## HfO2 in the polar orthorhombic Pca2_1 phase, (111) film at -2% biaxial strain
r2SCAN+rVV10 results
average Bader charge of Hf: 2.73 e
average Bader charge of O: -1.36 e

## polar orthorhombic (Pca21) Hf0.5Zr0.5O2, (001) film at +2% biaxial strain, one quasi-random Hf16Zr16O64 cell
r2SCAN+rVV10 results
average Bader charge of Hf: 2.73 e
average Bader charge of Zr: 2.69 e
average Bader charge of O: -1.36 e

## tetragonal (P42/nmc) Hf0.5Zr0.5O2 with uncompensated vacancies on 1.56% of the O sites, clamped to the polar phase's (111) plane at -2% biaxial strain, in its own lowest orientation, one quasi-random Hf16Zr16O63 cell
r2SCAN+rVV10 results
remark: the tetragonal cell is distorted, and is tetragonal only on average
average Bader charge of Hf: 2.73 e
average Bader charge of Zr: 2.61 e
average Bader charge of O: -1.36 e